Computed values

Sr2Sn in Pnma, (100) surface, ending in Sr over Sr and 2 Sn, from the bulk band edges
functional: HSE
electron affinity χ: 1.76 eV

BaSb2Se4 in P21/c, No. 14, Sn incorporated on the Sb sublattice, lattice site 4e (0.4, 0.03, 0.59), growth environment where the defect forms most readily
functional: r²SCAN+rVV10 with HSE06 band edges
remark: further charges may be stable
defect formation enthalpy with the Fermi energy at midgap: 0.00 eV

Cu3NbSe2S2 in Cmm2, No. 35, Co incorporated on the Nb sublattice
functional: HSE
(+1/0) thermodynamic transition level above the valence band edge: 0.10 eV
(+1/0) thermodynamic transition level below the conduction band edge: 2.21 eV
(0/-1) thermodynamic transition level above the valence band edge: 0.49 eV
(0/-1) thermodynamic transition level below the conduction band edge: 1.83 eV
(-1/-2) thermodynamic transition level above the valence band edge: 1.92 eV
(-1/-2) thermodynamic transition level below the conduction band edge: 0.40 eV

Pd3PtTe8 in C2/m, No. 12
functional: r²SCAN+rVV10
DOS at E_F with SOC: 0.49 per eV per atom

InAlN2 in Pmc21, In vacancy
functional: HSE
(0/-1) thermodynamic transition level above the valence band edge: 1.37 eV
(0/-1) thermodynamic transition level below the conduction band edge: 1.14 eV
(-1/-2) thermodynamic transition level above the valence band edge: 1.83 eV
(-1/-2) thermodynamic transition level below the conduction band edge: 0.68 eV
(-2/-3) thermodynamic transition level above the valence band edge: 2.35 eV
(-2/-3) thermodynamic transition level below the conduction band edge: 0.15 eV

NbAs in I41md, dilute Ru solute
functional: r²SCAN
remark: it replaces Nb
ΔH_sol at saturation: 1.38 eV
volume change ΔV: -3.9 Å³ per solute atom

Ba(BF4)2 (barium tetrafluoroborate) in C2/m, No. 12, Na incorporated on the Ba sublattice
functional: r²SCAN with HSE06 band edges
remark: further charges may be stable
number of singly occupied orbitals in the 0 charge state: 1
number of singly occupied orbitals in the -1 charge state: 0.00

FeCo3Ga4 in P4/mmm, (001) surface, ending in half a plane of Ga over Co, Ga, Co, Ga and Co
functional: r²SCAN
work function Φ: 4.54 eV